First-principles data

DFT-PBEsol predicts that LiBiSb2 [P-3m1] (wavelength: 350, thickness: 10) has a reflectivity difference ΔR between polarisations at λ = 350 nm of 2 points.